First-principles data

SiO$_2$(101) (α-cristobalite, single SiOH: 4.9 nm⁻²), Hf atom (in Cl3GaHHfO2; bonded to O and 3 Cl, and to O of the surface) of the adsorbed product of the step Ga-O-H* + HfCl4 → Ga-O-HfCl3* + HCl (earlier: GaMe3 binds at O-H and loses Me as CH4, then H2O replaces the grafted group's Me with OH, releasing CH4 (twice)), coverage 0.61 × 10¹⁴ cm⁻² by r2SCAN+rVV10 (remark: the product may have lower forms) => Hf-O bond distance 1.88 Å, shortest Hf–Cl bond length 2.33 Å, length of the longest hafnium–chlorine bond 2.37 Å, interatomic distance of the Hf-O bond (adsorbate to substrate) 2.47 Å, Δz above the uppermost heavy atom of the adsorbate-free surface 2.0 Å